Within r2SCAN+D4, a (100)-oriented B2Ca2O7Si surface (space group P-42_1m) (10.6 Å thick) is found to have an ionization potential (IP) of 6.26 eV.
Within r²SCAN, Al-site Tl in Ag4AlLa5 (space group P4/mmm) (site fraction 1/4) is found to have an electronic DOS in a window of about ±0.4 eV centered on the Fermi energy of 0.944 states/eV per atom.
Within GGA-PBEsol, a (11-20)-oriented NSc2Y surface (space group R-3m) (4.9 Å thick) is found to have a specific surface energy of 1.46 J/m^2.
a (001)-oriented Ag5AuY6 surface (space group P2/m) (22.8 Å thick) was studied in GGA-PBEsol, where its specific surface energy equals 1.14 J/m^2.
A neutral Ga-on-In antisite defect (next to 2 As and 2 P) in As4Ga2In3P (space group Cm) (periodic cell with 30 atoms) was studied in r²SCAN, where its mean radial displacement of the defect's first coordination shell (positive outward) equals -0.142 Å and its largest displacement magnitude among host-lattice atoms equals 0.145 Å.
A neutral H interstitial in Ta14WMo (space group P4/mmm) (32-atom cell) was studied in r²SCAN, where its largest displacement magnitude among host-lattice atoms equals 0.065 Å.
Within PET-OMat-S (machine-learned potential), a neutral La vacancy (14-fold site) in La3Rh2 (space group R-3) (30-atom cell, Rh-rich) is found to have a formation enthalpy of -0.25 eV.
Within SevenNet-l3i5 (machine-learned potential), a neutral Ba vacancy in BaTiO3 (space group Amm2) (30-atom cell, from the pure elements) is found to have a formation enthalpy of 8.53 eV.